Computed values

1. aqueous [AgCl(H2O)2], distorted T-shaped, singlet: B3LYP-D4/C-PCM with no outer waters highest harmonic vibrational frequency 3844 cm-1
2. the aqueous cleavage of the Ge-O bond of GeCl3-OGeH3 (a cluster model of GeO2) by HF2⁻, 3 further explicit waters, etchant at 1 mol/L, associative path: ωB97M-V/SMD//B3LYP-D4 (remark: this method missed its lab check; rough, as its top isn't a saddle) ΔE‡_elec(gas) contribution to ΔG‡ (25 °C) -17.2 kJ mol⁻¹, continuum solvation component of the Gibbs free energy barrier at 25 °C 0.2 kJ mol⁻¹, zero-point component ΔE$_{ZPE}$ of the Gibbs activation energy at 25 °C 2.7 kJ mol⁻¹, thermal enthalpy contribution to ΔG‡ at 25 °C 3.2 kJ mol⁻¹, −TΔS contribution to ΔG‡ at 25 °C 50.2 kJ mol⁻¹